DFT results

We ran r2SCAN with HSE06 band edges on Al on Zn's site in Zn4Se3S (R3m) (site 3a at 0 0 0) and found that its donor level (+/0) above Ev is 2.45 eV and its donor ionization energy (+/0) is 0.02 eV.

When SnGeS2 (Pmc21) is calculated with HSE06, the computed energy band gap of an isolated layer is 2.06 eV.

We ran r2SCAN on a chlorine–hafnium defect pair (ClO–HfGa) in beta-gallium(III) oxide (#12) and found that its lowest energy found at a separation of 3.53 Å relative to the nearest-neighbor pair (charge state +2) is -0.58 eV, its lowest energy found at a separation of 3.65 Å relative to the nearest-neighbor pair (charge state +2) is -0.67 eV and its lowest energy found at a separation of 4.4 Å relative to the nearest-neighbor pair (charge state +2) is -0.43 eV.

We ran r2SCAN on the (100) surface of ZrRh (Pnma) (ending in Rh over Zr) and found that its work function Φ is 4.03 eV.

When a (0001)-oriented surface of NiAs-type IrSb (terminated by half a plane of Sb, with Ir beneath) is calculated with r2SCAN, the work function Φ is 5.04 eV.

We ran r2SCAN+rVV10 on the (001) surface of Ba3Ag4Bi4 (Immm) (ending in half a plane of Ba over 2 Ag) and found that its work function Φ is 2.82 eV.

We ran r2SCAN on hole self-trapping in HgCu2SiTeS3 (#8) (remark: no self-trapped carrier was found) and found that its polaron stabilization energy is 0.00 eV.

We ran r2SCAN+rVV10 on the (Au_Cs + Cs_Au) defect complex in AuCs2Br (#123) (charge: 0) and found that its energy required to interchange two atoms on nearby lattice sites is 1.84 eV.

We ran r2SCAN+rVV10 on a (011)-oriented surface of C13H10CdFNO5 (#2) (O-terminated, with 2 H beneath) and found that its surface energy γ is 0.20 J/m².

When a (101)-oriented surface of Y5SbTe5 (#12) (Y5SbTe5-terminated, with Y5SbTe5 beneath) is calculated with r2SCAN+rVV10, the surface energy γ is 0.60 J/m².

We ran r2SCAN on a (100)-oriented surface of Al9Pd2Sr (#141) (terminated by half a plane of SrPdAl, with 2 Al beneath) and found that its work function Φ is 3.57 eV.

When Bi on Sn's site in BiSnBS4 (P21) is calculated with r2SCAN+rVV10 with HSE06 band edges (remark: further charges may be stable), the PL band width W(300 K) for hole capture by the -1 state is 0.50 eV.

We ran r2SCAN on a (111)-oriented surface of In8Ca19N7 (#225) (N-terminated, with Ca6In3 beneath) and found that its work function Φ is 2.94 eV.

When a nitrogen–nitrogen defect pair (NO–NO) in α-aluminum oxide is calculated with r2SCAN, the complex binding energy (positive means attraction) for N(O) (q = +1) + N(O) (q = +1) -> (N(O)–N(O)) (q = +2) is 2.51 eV, the complex binding energy (positive means attraction) for N(O) (q = 0) + N(O) (q = +1) -> (N(O)–N(O)) (q = +1) is 1.73 eV, the complex binding energy (positive means attraction) for N(O) (q = 0) + N(O) (q = 0) -> (N(O)–N(O)) (q = 0) is 0.74 eV, the complex binding energy (positive means attraction) for N(O) (q = -1) + N(O) (q = 0) -> (N(O)–N(O)) (q = -1) is 0.38 eV and the complex binding energy (positive means attraction) for N(O) (q = -1) + N(O) (q = -1) -> (N(O)–N(O)) (q = -2) is -0.45 eV.

When a (110)-oriented surface of tungsten aluminum boride MAB phase (terminated by half a plane of Al, with W beneath) is calculated with r2SCAN, the work function Φ is 4.49 eV.

When a (101)-oriented surface of AlCd2AgSe4 (#121) (terminated by half a plane of Ag, with Se beneath, from the bulk band edges) is calculated with HSE06, the VBM depth below vacuum is 6.27 eV.